Q: What does r2SCAN-D4//rev-vdW-DF2 give for gaseous TiC10H27N3Si in the saturated vapor over solid Ti2(C6H15NSi)2(NMe2)4 (C6H15NSi has SMILES CC[Si]([N-2])(CC)CC) (molecular crystal, space group P21/c, 2 formula units per primitive cell) (remark: the same calculation in rev-vdW-DF2 missed its lab check on differences between like compounds; melting and decomposition are ignored; this method overstates metal-organics' vapor pressures, on average over tenfold)?
A: The molar fraction at a saturation vapour pressure of 1 Torr is 2.7e-17.

Task: estimate the r2SCAN + T-matrix and Boltzmann transport result for Si on In's site in ZnInGaO4 (R3m) (ordered model, charge +1, no free-carrier scattering, 1e20 defects/cm³, averaged over directions) (remark: this method missed its lab check on dopants that give free carriers; the defect's scattering is probably a little low; the real, disordered material conducts heat much less well).
Answer: k_L (T = 200 K) 36.0 W/m·K, k_L (T = 400 K) 15.7 W/m·K and k_L (T = 600 K) 10.2 W/m·K

Task: estimate the PBE0-D3(BJ) result for the gas-phase reaction Hf(OMe)4 + H2S → Hf(OMe)3(SH) + MeOH (remark: not checked against measurements; the saddle lies below the separated products; the barrier from the reactants' complex may be much higher).
Answer: apparent enthalpy barrier of the single step at 298 K, relative to infinitely separated reactants 2.2 kJ/mol and ΔS‡ (298 K, 1 bar), one step, relative to separated reactants -143 J/(mol K)

Task: estimate the PBE0-D3(BJ)//ωB97X-D3(BJ) result for the gas-phase dissociative electron attachment e⁻ + ZnCl(OiPr) → ZnCl + OiPr⁻ (remark: not checked against measurements).
Answer: thermochemical reaction threshold ΔE(0 K) 1.78 eV

Q: What does transition-state theory on rev-vdW-DF2//r2SCAN+rVV10 give for the reaction RuO4 → RuO3* + O* at a full inhibitor layer of pyrrole (bound by pyrrole → C4H4N* + ½ H2; 3.9 per nm²), less one molecule per cell, on clean (100) surface of TiN (1.78 nm² cell, gas at 10 Pa) (remark: not checked against measurements; an unconfirmed saddle; other bonds change too; the inhibitors move aside, over an unknown barrier; with estimated vibrations)?
A: The lg(k_rev/s⁻¹), T = 250 °C is -7.3.

Task: estimate the HSE06 result for tetragonal (P42/nmc) ZrO2 doped with Sc on 6.25% of the cation sites, with compensating vacancies on 1.56% and uncompensated vacancies on 1.56% of the O sites (stress-free, one quasi-random Zr30Sc2O62 cell) (remark: not checked against measurements).
Answer: tr(ε_∞)/3 4.85

Q: What does harmonic transition-state theory on optB88-vdW//rev-vdW-DF2 give for the step in which adsorbed CHCHCHCHCH and adsorbed O react to give adsorbed CHCHCCHCH and adsorbed OH on Mo(110) (remark: the same calculation in rev-vdW-DF2 missed its lab check on barriers)?
A: The common logarithm of the rate constant of the forward reaction in s⁻¹ per site, at 200 °C and unit coverages is -1.4, the common logarithm of the rate constant of the forward reaction in s⁻¹ per site, at 300 °C and unit coverages is 1.1, the common logarithm of the rate constant of the forward reaction in s⁻¹ per site, at 400 °C and unit coverages is 2.9 and the 300 °C reverse rate constant per site at unit coverages, log10(k/s⁻¹) is 6.4.

Task: estimate the HISS result for C on Si's site near the interface of SiO2 on 4H-SiC(1-100) (1.1 Å into the 4H-SiC from interface 1, at a site bonded to 3 C + 1 O) (remark: one site in one model; includes a wider rearrangement of the stack; its rebonding leaves an atom further out short of a bond; the same calculation in HSE06 missed its lab check).
Answer: +2/0 trap level above the valence band edge of 4H-SiC 0.27 eV

Task: estimate the LAK on r2SCAN geometries result for an O atom (bonded to 1 In and 3 Zn; 3.21 Å from the defect) at an O vacancy holding two H (charge 0; as two H on metals; the missing O was bonded to 1 In, 1 Ga and 2 Zn; nearest metals Zn at 2.0 Å, Zn at 2.0 Å, Ga at 2.5 Å, In at 2.8 Å and Zn at 3.1 Å) in amorphous In-Ga-Zn-O (In:Ga:Zn = 2:1:2) (remark: such values missed their lab check; a learned potential made the glass; includes a lasting rearrangement of the glass).
Answer: ¹⁷O quadrupolar coupling constant C_Q -2.23 MHz

Q: What does PBEsol on HSE06 geometries give for F at a substitutional site in diamond (carbon) (charge -1, spin 1, about C3v symmetry, nucleus: C with 4 C at 1.53 to 1.55 Å, 2.34 Å from the atom with the most spin, mean of 6 alike)?
A: The isotropic ¹³C hyperfine coupling constant is 13.8 MHz, the ¹³C anisotropic hyperfine parameter b (A∥ = a + 2b) is 1.44 MHz and the site spin magnetisation (Voronoi-cell integration) is 0.025 electrons.

Task: estimate the CCSD(T)//ωB97X-D3(BJ) result for the gas-phase dissociative electron attachment e⁻ + Ga(iPr) → Ga + iPr⁻ (remark: not checked against measurements).
Answer: thermochemical reaction threshold ΔE(0 K) 2.50 eV

Task: estimate the HSE06 result for a pair made of an O self-interstitial and Si-site Ge in alpha-quartz silicon(IV) oxide (charge +2, spin 1, about C1 symmetry, nucleus: O with 2 Si at 1.61 to 1.62 Å, 2.81 Å from the atom with the most spin).
Answer: ¹⁷O hyperfine coupling (A_xx + A_yy + A_zz)/3 -1.06 MHz, ¹⁷O dipolar hyperfine coupling T (A∥ = a_iso + 2T) -1.25 MHz, electric quadrupole interaction constant eQV_zz/h of O-17 -5.38 MHz, η_EFG 0.16, site spin magnetisation (Voronoi-cell integration) 0.011 electrons and site-projected net spin of p character (PAW sphere) 0.009 electrons

Q: What does transition-state theory on optB88-vdW//r2SCAN+rVV10 give for trichloro(cyclopentadienyl)hafnium adsorbed on Cu2O(100) with 5.6 bridging OH per nm² (a model of copper's native oxide) (1.43 nm² cell) (remark: not checked against measurements; includes a rearrangement of the surface)?
A: The k_B T² d ln k_des/dT for molecular desorption at 250 °C is 1.15 eV, the lg(k_des/s⁻¹), molecular desorption, T = 150 °C is 4.6, the lg(k_des/s⁻¹), molecular desorption, T = 250 °C is 7.3, the lg(k_des/s⁻¹), molecular desorption, T = 350 °C is 9.1 and the lg(k_des/s⁻¹), molecular desorption, T = 450 °C is 10.3.

Q: What does transition-state theory on r2SCAN-D4//PBE0-D3(BJ) give for the gas-phase reaction W(NEtMe)6 → WH(NEtMe)5 + MeN=CHMe (remark: not checked against measurements)?
A: The log10[k∞(200 °C)/s⁻¹] is -12.4, the log10[k∞(300 °C)/s⁻¹] is -7.9 and the log10[k∞(400 °C)/s⁻¹] is -4.8.

Q: What does LC-ωPBE-D3(BJ)/SMD//B3LYP-D4 give for HF attack on a Sn(OH)3-OSn(OH)3 cluster representing SnO2 with Sn–O bond rupture in aqueous medium (3 further explicit waters, etchant at 1 mol/L, a path on which the metal first binds the new group) (remark: this method missed its lab check; the metal has fewer neighbors than in many solids, so may react far more easily than its film; the metal may hold too few waters; ωB97M-V's barriers on metals are below measured ones; forms with a further bridge, which can be much lower, were left out)?
A: The Gibbs energy of activation at 25 °C taken as the largest increase from the reactants or any preceding minimum is 48.9 kJ/mol and the common logarithm of the transition-state theory (TST) rate per bond per second in 1 molar etchant at 25 °C is 4.2.

Q: What does LAK + Boltzmann transport with a constant mean free path give for W3NiB3 (Cmcm) (r2SCAN structure, axes a < b < c) (remark: not checked against measurements)?
A: The transverse orbital magnetoresistance ratio averaged over three axes for field times mean free path of 100 T nm is 1.5 %, the transverse orbital magnetoresistance ratio averaged over three axes for field times mean free path of 1000 T nm is 37 %, the orbital Δρ_∥/ρ_0 averaged over three axes at Bℓ = 100 T·nm is 0.64 % and the orbital Δρ_∥/ρ_0 averaged over three axes at Bℓ = 1000 T·nm is 14 %.